r2SCAN molecular dynamics run on p(2×1)-O/Mo(110) with O at 0.5 ML in 3-fold hollow sites, one impact of a neutral 35 eV Ar atom, incident along the normal, aimed at a point 0.1 Å from the highest Mo atom, on a line that passes 1.77 Å from O 1.1 Å above the top and 1.78 Å from O 1.1 Å above the top, slab at 0 K, depths below the host's highest atom, negative above it (remark: one trajectory, not a mean) finished: projectile depth at 33.9 fs = -1.54 Å, projectile depth at 43.3 fs = -2.02 Å, projectile depth at 52.4 fs = -2.51 Å, projectile depth at 61.5 fs = -3.00 Å, projectile depth at 79.6 fs = -3.99 Å, projectile depth at 88.6 fs = -4.49 Å
r2SCAN molecular dynamics run on bare TiN(100), one impact of a neutral 15 eV Ar atom, incident along the normal, aimed at a point 0.1 Å from the highest Ti atom, on a line that passes 0.10 Å from Ti 0.2 Å below the top and 0.10 Å from N 2.2 Å below the top, slab at 0 K, depths below the host's highest atom, negative above it (remark: one trajectory, not a mean) finished: projectile depth at 1.3 fs = -4.09 Å, projectile depth at 8.9 fs = -3.44 Å, projectile depth at 16.6 fs = -2.79 Å, projectile depth at 24.2 fs = -2.14 Å, projectile depth at 32.7 fs = -1.51 Å, projectile depth at 36.7 fs = -1.33 Å
r2SCAN molecular dynamics run on F/Si(100) at a coverage of 13.5 atoms/nm² (starting from the clean p(2×2) buckled-dimer surface), one impact of a neutral 25 eV Ne atom, incident along the normal, on a line that passes 0.72 Å from F 1.0 Å above the top and 1.81 Å from Si 0.2 Å below the top, slab at 0 K, depths below the host's highest atom, negative above it (remark: one trajectory, not a mean) finished: projectile depth at 27.4 fs = -1.03 Å, projectile depth at 34.4 fs = -0.76 Å, projectile depth at 51.6 fs = -0.51 Å, projectile depth at 80.6 fs = -0.55 Å, projectile depth at 121.5 fs = -2.07 Å, projectile depth at 148.1 fs = -3.22 Å
r2SCAN molecular dynamics run on reconstructed a-SiO2 surface with F, one impact of a neutral 35 eV Ar atom, incident along the normal, aimed at a point 0.1 Å from the highest Si atom, on a line that passes 0.89 Å from F 0.8 Å above the top and 0.10 Å from Si 0.4 Å below the top, slab at 0 K, depths below the host's highest atom, negative above it (remark: one trajectory, not a mean; a learned potential made the glass) finished: projectile depth at 1 fs = -3.96 Å, projectile depth at 6 fs = -3.31 Å, projectile depth at 11 fs = -2.67 Å, projectile depth at 16.4 fs = -2.02 Å, projectile depth at 17.5 fs = -1.90 Å, projectile depth at 23.9 fs = -1.35 Å
r2SCAN molecular dynamics run on rearranged form of bare β-Si3N4(0001), one impact of a neutral 25 eV Ar atom, incident along the normal, aimed at a point 0.1 Å from the highest Si atom, on a line that passes 0.10 Å from Si 0.6 Å below the top and 1.66 Å from N at the top, slab at 0 K, depths below the host's highest atom, negative above it (remark: one trajectory, not a mean) finished: projectile depth at 1.2 fs = -3.17 Å, projectile depth at 7.1 fs = -2.52 Å, projectile depth at 13 fs = -1.87 Å, projectile depth at 19.2 fs = -1.23 Å, projectile depth at 25.2 fs = -0.74 Å, projectile depth at 31.8 fs = -0.59 Å
r2SCAN molecular dynamics run on hydroxylated monoclinic HfO2(-111), with 2.3 terminal OH, 2.3 bridging OH and 2.3 H2O per nm², one impact of a neutral 25 eV Ar atom, incident along the normal, on a line that passes 1.16 Å from H 0.2 Å above the top and 1.18 Å from O 0.3 Å below the top, slab at 0 K, depths below the host's highest atom, negative above it (remark: one trajectory, not a mean) finished: projectile depth at 1.2 fs = -2.95 Å, projectile depth at 7.1 fs = -2.30 Å, projectile depth at 13 fs = -1.66 Å, projectile depth at 19 fs = -1.04 Å, projectile depth at 26.1 fs = -0.40 Å, projectile depth at 33.9 fs = 0.21 Å
r2SCAN molecular dynamics run on adsorbate-free Ru(0001), one impact of a neutral 75 eV Ar atom, incident along the normal, aimed at a point 0.1 Å from the middle of the widest gap between the top atoms, on a line that passes 1.46 Å from Ru at the top and 1.58 Å from Ru at the top, slab at 0 K, depths below the host's highest atom, negative above it (remark: one trajectory, not a mean) finished: projectile depth at 112.4 fs = -4.02 Å
r2SCAN molecular dynamics run on Cl/Ge(100)-(2×1) (two Cl per dimer, one on each atom), one impact of a neutral 25 eV Ar atom, incident along the normal, on a line that passes 0.90 Å from Cl 2.0 Å above the top and 0.65 Å from Ge at the top, slab at 0 K, depths below the host's highest atom, negative above it (remark: one trajectory, not a mean) finished: projectile depth at 1.2 fs = -5.60 Å, projectile depth at 7.1 fs = -4.95 Å, projectile depth at 13 fs = -4.30 Å, projectile depth at 19.3 fs = -3.66 Å, projectile depth at 25.1 fs = -3.16 Å, projectile depth at 26.9 fs = -3.04 Å
r2SCAN molecular dynamics run on bare W(100), one impact of a neutral 25 eV He atom, incident along the normal, on a line that passes 1.86 Å from W at the top and 1.99 Å from W at the top, slab at 0 K, depths below the host's highest atom, negative above it (remark: one trajectory, not a mean) finished: projectile depth at 0.4 fs = -2.97 Å, projectile depth at 2.3 fs = -2.32 Å, projectile depth at 4.1 fs = -1.67 Å, projectile depth at 6 fs = -1.02 Å, projectile depth at 8 fs = -0.37 Å, projectile depth at 10 fs = 0.27 Å
r2SCAN molecular dynamics run on reconstructed a-Al2O3 surface with F, one impact of a neutral 35 eV Ar atom, incident along the normal, on a line that passes 1.32 Å from F 0.7 Å above the top and 1.45 Å from Al 0.5 Å below the top, slab at 0 K, depths below the host's highest atom, negative above it (remark: one trajectory, not a mean; a learned potential made the glass) finished: projectile depth at 32 fs = -0.10 Å, projectile depth at 34.8 fs = 0.07 Å, projectile depth at 58.1 fs = 0.77 Å, projectile depth at 90.7 fs = 0.72 Å, projectile depth at 131.7 fs = -0.46 Å, projectile depth at 165.2 fs = -1.75 Å